Computed values

## TaWSe4 in Pmma
DFT (LDA) results
density of states within about 0.4 eV of the Fermi level: 0.492 states/eV per atom

## AlB2-type scandium diboride(10-11) surface, 4.3 Å thick film
vdW-DF3-opt2 results
theoretical band gap: 0.0 eV
observed: bulk ScB2 (P6/mmm): band gap = 0 eV (a metal, no gap)